First-principles data

According to rev-vdW-DF2, ReSnS4 (space group P2/m) has an average DOS within approximately ±0.2 eV of the Fermi level of 0.621 states/eV per atom.
According to DFT-PBE, Al2Cd4AgIr (space group R3m) (pressure: 15 GPa) has an average DOS within approximately ±0.2 eV of the Fermi level of 0.273 states/eV per atom.